DFT results

DFT-r2SCAN gives an In atom (bonded to 5 O; to 6 O without the defect; 2.38 Å from the defect) at an O vacancy (charge 0; the missing O was bonded to 3 In and 1 Ga; nearest metals In at 2.2 Å, Ga at 2.2 Å, In at 2.4 Å, In at 2.8 Å and In at 3.0 Å) in InGaZnO₄ (amorphous, low density, 5.53 g/cm³) (remark: such values missed their lab check, which had only other elements; a learned potential made the glass) a ¹¹⁵In NQCC (C_Q) of 138 MHz and an electric-field-gradient (EFG) asymmetry η of 0.81.